Calculated properties

| Crystal | Functional | Calculated band gap [eV] |
|---|---|---|
| alpha-sodium hexafluoroarsenate | GW (G0W0 from PBE) | 9.44 |